Compound	System	Method	Remark	Result
gas-phase reaction Hf(NMe2)4(py) → Hf(NMe2)4 + pyridine	py: pyridine	a collision-limit estimate on PBE0-D3(BJ)	not checked against measurements; at the collision or kT/h limit	log10 of the upper-bound first-order rate constant (s⁻¹) in the high-pressure limit at 200 °C 13.0
the gas-phase reaction ScCl2(OEt) → ScCl2 + OEt	-	a collision-limit estimate on ωB97M-V//PBE0-D3(BJ)	not checked against measurements; unsure, as CCSD(T) disagrees	log10 of the upper-bound first-order rate constant (s⁻¹) in the high-pressure limit at 200 °C -33.9; log10 of the upper-bound first-order rate constant (s⁻¹) in the high-pressure limit at 300 °C -24.7; log10 of the upper-bound first-order rate constant (s⁻¹) in the high-pressure limit at 400 °C -18.3
gas-phase reaction Bi(NEt2)3 → Bi(NEt2)2 + NEt2	-	a collision-limit estimate on ωB97M-V//PBE0-D3(BJ)	not checked against measurements	log10 of the upper-bound first-order rate constant (s⁻¹) in the high-pressure limit at 200 °C 0.8; log10 of the upper-bound first-order rate constant (s⁻¹) in the high-pressure limit at 300 °C 4.3; log10 of the upper-bound first-order rate constant (s⁻¹) in the high-pressure limit at 400 °C 6.7
the gas-phase reaction Rh(C5Me5)(CO)2 → Rh(C5Me5)(CO) + CO	-	a collision-limit estimate on ωB97M(2)//PBE0-D3(BJ)	not checked against measurements; a ground state's spin is unsure	log10 of the upper-bound first-order rate constant (s⁻¹) in the high-pressure limit at 200 °C -7.3; log10 of the upper-bound first-order rate constant (s⁻¹) in the high-pressure limit at 300 °C -2.8; log10 of the upper-bound first-order rate constant (s⁻¹) in the high-pressure limit at 400 °C 0.3
gas-phase reaction [NbF5]2 → 2 NbF5	-	a collision-limit estimate on PBE0-D3(BJ)	not checked against measurements	log10 of the upper-bound first-order rate constant (s⁻¹) in the high-pressure limit at 200 °C 10.5; log10 of the upper-bound first-order rate constant (s⁻¹) in the high-pressure limit at 300 °C 11.9; log10 of the upper-bound first-order rate constant (s⁻¹) in the high-pressure limit at 400 °C 12.9
gas-phase reaction GaPhCl2 → GaCl2 + Ph	-	a collision-limit estimate on ωB97M-V//PBE0-D3(BJ)	not checked against measurements	log10 of the upper-bound first-order rate constant (s⁻¹) in the high-pressure limit at 200 °C -20.0; log10 of the upper-bound first-order rate constant (s⁻¹) in the high-pressure limit at 300 °C -13.1; log10 of the upper-bound first-order rate constant (s⁻¹) in the high-pressure limit at 400 °C -8.2
gas-phase reaction WF5(OMe) → WF5 + OMe	-	a collision-limit estimate on CCSD(T)//PBE0-D3(BJ)	not checked against measurements	log10 of the upper-bound first-order rate constant (s⁻¹) in the high-pressure limit at 200 °C -23.4; log10 of the upper-bound first-order rate constant (s⁻¹) in the high-pressure limit at 300 °C -15.9; log10 of the upper-bound first-order rate constant (s⁻¹) in the high-pressure limit at 400 °C -10.7
gas-phase reaction MoO2F2 → MoO2F + F	-	a collision-limit estimate on PBE0-D3(BJ)	not checked against measurements	log10 of the upper-bound first-order rate constant (s⁻¹) in the high-pressure limit at 200 °C -41.6; log10 of the upper-bound first-order rate constant (s⁻¹) in the high-pressure limit at 300 °C -31.2; log10 of the upper-bound first-order rate constant (s⁻¹) in the high-pressure limit at 400 °C -24.0